DFT results

[HSE06 with independent particles] Br9Cs3MgTi (P6_322, hexagonal), wavelength: 589: absorption coefficient α at λ = 589 nm from the HSE06 band structure = 0 per μm, HSE06 high-frequency dielectric constant in the independent-particle approximation = 3.57, Abbe number from the HSE06 band structure = 8.1
[HSE06 with independent particles] aluminum orthoarsenate (AlAsO4) (Cmmm, orthorhombic), wavelength: 589: absorption coefficient α at λ = 589 nm from the HSE06 band structure = 0 per μm, HSE06 high-frequency dielectric constant in the independent-particle approximation = 3.42, Abbe number from the HSE06 band structure = 54.1
[HSE06 with independent particles] B17Ga3N18 (Amm2, orthorhombic), wavelength: 589: absorption coefficient α at λ = 589 nm from the HSE06 band structure = 0 per μm, HSE06 high-frequency dielectric constant in the independent-particle approximation = 2.70, Abbe number from the HSE06 band structure = 19.1